Computed values

## 4H-silicon carbide, complex formed by a Si vacancy defect and vanadium incorporated on the Si sublattice, 4H polytype, charge -2, spin 1/2, on the hexagonal site of Si and the quasi-cubic site of Si, about C1 symmetry, nucleus: C with 3 Si at 1.82 to 1.83 Å, with the most spin
PBEsol on HSE06 geometries results
remark: the ground state is unsure
isotropic ¹³C hyperfine coupling constant: 81.1 MHz
¹³C anisotropic hyperfine parameter b (A∥ = a + 2b): 41.4 MHz
spin density integrated over the atom's Voronoi cell: 0.473 electrons

## diamond (carbon), C–As defect pair (Cᵢ–As_C), charge 0, spin 1/2, about Cs symmetry, nucleus: C with 3 C at 1.40 to 1.45 Å and 1 As at 1.81 Å, 1.4 Å from the atom with the most spin
PBEsol on HSE06 geometries results
remark: its atoms moved far from the named sites
isotropic ¹³C hyperfine coupling constant: -21.3 MHz
¹³C anisotropic hyperfine parameter b (A∥ = a + 2b): -1.60 MHz
spin density integrated over the atom's Voronoi cell: 0.007 electrons

## α-alumina in R-3c, Ca–C defect pair (Ca_Al–C_O), charge 0, spin 1/2, about C1 symmetry, nucleus: C with 1 O at 1.51 Å, 3 Al at 1.91 to 2.14 Å and 1 Ca at 2.31 Å, part of the defect and with the most spin
DD-PBE0 on HSE06 geometries results
remark: this charge is never the stable one
isotropic ¹³C hyperfine coupling constant: 59.7 MHz
¹³C anisotropic hyperfine parameter b (A∥ = a + 2b): 68.6 MHz
spin density integrated over the atom's Voronoi cell: 0.646 electrons

## c-boron nitride, vacancy–C defect pair (v_N–C_N), charge +1, spin 1/2, about Cs symmetry, nucleus: C with 4 B at 1.49 to 1.62 Å, part of the defect, 4.1 Å from the atom with the most spin
PBEsol on HSE06 geometries results
isotropic ¹³C hyperfine coupling constant: -0.32 MHz
¹³C anisotropic hyperfine parameter b (A∥ = a + 2b): 5.25 MHz
spin density integrated over the atom's Voronoi cell: 0.038 electrons

## m-zirconia, C–C defect pair (C_O–C_O), charge -1, spin 1/2, on the O site with 4 Zr at a mean 2.21 Å and the O site with 3 Zr at a mean 2.09 Å, about C1 symmetry, nucleus: C with 1 C at 1.44 Å and 3 Zr at 2.17 to 2.26 Å, part of the defect and with the most spin
HSE results
remark: this charge is never the stable one
isotropic ¹³C hyperfine coupling constant: 19.4 MHz
¹³C anisotropic hyperfine parameter b (A∥ = a + 2b): 28.6 MHz
spin density integrated over the atom's Voronoi cell: 0.361 electrons
s-orbital spin population in the atom's PAW sphere: 0.008 electrons
p-projected spin magnetization within the atom's PAW sphere: 0.154 electrons

## monoclinic HfO2 in P21/c, C on O's site next to interstitial Cu, charge 0, spin 1/2, on the O site with 4 Hf at a mean 2.20 Å, about C1 symmetry, nucleus: C with 1 Cu at 1.87 Å and 4 Hf at 2.20 to 2.33 Å, part of the defect and with the most spin
PBEsol on HSE06 geometries results
isotropic ¹³C hyperfine coupling constant: 34.8 MHz
¹³C anisotropic hyperfine parameter b (A∥ = a + 2b): 46.8 MHz
spin density integrated over the atom's Voronoi cell: 0.546 electrons